S bound to the Cu vacancy in tetragonal copper dialuminide in I4/mcm (S coordinated by 5 Al and 1 Cu, one Al atom displaced from its own site onto the Cu sublattice) was studied in r²SCAN, where its S LVM energy (lowest of 3 modes, fixed host) equals 26 meV, its intermediate ħω of the three localized S modes in a rigid host lattice equals 31 meV and its highest of the three localised-mode energies of sulfur (frozen host) equals 33 meV.